DFT results

r2SCAN run on Zr₃C (Immm) finished: theoretical bandgap = 0.0 eV
MGGAC run on RbIrSe2 (R3m), on the lattice of KIrSe2 finished: theoretical bandgap = 1.9 eV
PBEsol run on LaSeCl (Pnma), on the lattice of LaTeCl finished: theoretical bandgap = 1.4 eV
TASK run on GeS2 (P42/nmc) finished: theoretical bandgap = 2.2 eV; vs measured: GeS2 (amorphous, glass): optical gap = 3.2 eV (approximate)
r²SCAN+rVV10 run on Sn₂SSe₂Te (P3m1) finished: theoretical bandgap = 0.0 eV
r2SCAN run on zinc-blende gallium antimonide (F4̄3m), (111) biaxial strain, ε = -1.2% finished: theoretical bandgap = 0.5 eV; vs measured: unstrained GaSb (zinc blende, F-43m): band gap = 0.73 eV (300 K, direct)
PBE0-1/3 run on Ir₂SrP₂ (P3₂21) finished: theoretical bandgap = 1.5 eV
HSE06 run on SrBiBS4 (C2/m) finished: theoretical bandgap = 2.6 eV